First-principles data

compound	symmetry	functional	remark	formation energy from the elements [eV atom⁻¹]	measured
Pb3Mo2O7	I4/mmm	r²SCAN	-	-1.56	-
rhombohedral CaMgS2	No. 166	GGA-PBEsol	-	-1.83	-
cubic Laves phase CaNi2	-	TPSS	doubtful: it includes the strain energy of another functional's geometry	-0.10	-
LiBO2	P21/c	WC	doubtful: it includes the strain energy of another functional's geometry	-2.40	formation enthalpy -1032.2 kJ/mol (298.15 K)
orthorhombic Ga2AlB3P6	No. 38	PBE+D3(BJ)	-	0.52	-
KFeZr2O6	Amm2	GGA-PBEsol	not the ground state	-2.42	-
trigonal CoZn5O6	No. 156	GGA-PBEsol	-	-1.34	-
orthorhombic Hf2GeSiO8	No. 35	MACE-MPA-0 (machine-learned potential)	-	-2.90	-
Pt3Ge3BC	Amm2	GGA-PBE	-	0.38	-
orthorhombic In2GaP3	No. 44	WC	doubtful: it includes the strain energy of another functional's geometry	-0.26	-
orthorhombic PbTaNb2O6	No. 38	SCAN	doubtful: it includes the strain energy of another functional's geometry	-2.10	-
Ta2W3CN4	P3m1	GGA-PBE	-	-0.49	-
tetragonal TiInP2	No. 123	r²SCAN	-	-0.46	-
rhombohedral AlNbC2	No. 166	GGA-PBE	-	-0.09	-
trigonal Mg3As2	-	PET-OMAD-S (machine-learned potential)	-	-0.61	Mg3As2 (phase not stated): formation enthalpy -88.8 kcal/mol (298 K)
trigonal Mo3TiS5Se3	No. 156	PET-OMAD-S (machine-learned potential)	doubtful: it includes the strain energy of another functional's geometry	-0.75	-
Sn4SeSTe2	P4/mmm	r²SCAN+rVV10	-	-0.31	-
B1 NaH	-	LDA	-	-0.37	formation enthalpy -0.293 eV/atom (NaCl type, 298 K)
tetragonal FeNi3AgAl3	No. 99	SCAN	doubtful: it includes the strain energy of another functional's geometry	-0.39	-
orthorhombic Mn3Co3Ga2N2	No. 47	GGA-PBEsol	-	-0.33	-
tetragonal TaCl4	No. 124	GGA-PBEsol	-	-1.32	TaCl4 (phase not stated): formation enthalpy -168 kcal/mol, or -1.457 eV/atom (298 K)
Gd2CoTiO6	Fm-3m	r²SCAN	doubtful: it includes the strain energy of another functional's geometry	-2.90	-
hexagonal NbMoS4	No. 187	PBE+D3(BJ)	-	-1.09	-
monoclinic Sc3YGa2N6	No. 8	GGA-PBE	doubtful: it includes the strain energy of another functional's geometry	-1.25	-
orthorhombic Sc2In3Al3N8	No. 35	SCAN	doubtful: it includes the strain energy of another functional's geometry	-1.02	-
SnSrNb2O6	P4/mmm	r²SCAN	-	-2.59	-
D022 TaAl3	No. 139	GGA-PBEsol	-	-0.32	formation enthalpy -95.3 kJ/mol (298 K, Knudsen effusion mass spectrometry)
tetragonal Co2PdPtCu4	No. 99	GGA-PBE	-	0.03	-
monoclinic SnGe7S8	No. 8	rVV10	-	-0.46	-
IrNi2Cu2Al5	Cm	GGA-PBE	-	-0.49	-
orthorhombic Ge2SSe	No. 38	r²SCAN	doubtful: it includes the strain energy of another functional's geometry	-0.15	-
rhombohedral Li7TaS6	No. 146	MACE-MPA-0 (machine-learned potential)	-	-1.21	-